Within r2SCAN meta-GGA, a Si dangling bond (backed by two Si and one O) with added O near the interface of HfO2/SiO2 on Si(001) (0.5 Å into the Si from interface 4, the lower (001) face of Si against SiO2) (remark: one site in one model; the site was built around H, so may be tight; a lower structure may be missing; not checked against measurements) is found to have an energy released on binding a free O atom, with the defect in charge state 0 both before and after of 5.88 eV. an ordinary Ge–Ge bond carrying an added O atom near the GeO₂/Ge(001) interface, with the GeO₂ nitrided (1.1 Å into the Ge from interface 2) was studied in HSE06 hybrid DFT (remark: one site in one model; the defect moves or rebonds away from this site; not checked against measurements), where its energy released on binding a free O atom, with the defect in charge state 0 both before and after equals 4.78 eV, its binding energy E_b with respect to a free O atom (E_F at the Ge VBM, E_b > 0 if bound) equals 4.78 eV, its BE relative to gas-phase atomic O (E_F = (E_C + E_V)/2 of Ge, positive = favorable binding) equals 4.78 eV and its energy gained on binding a free oxygen atom when the Fermi level lies at the conduction band minimum of germanium equals 4.78 eV.